Compound; Space group; System; Functional; Work function Φ [eV]
Nb5Mo4Co (110); P4/mmm; 9.0 Å film; PBEsol; 4.6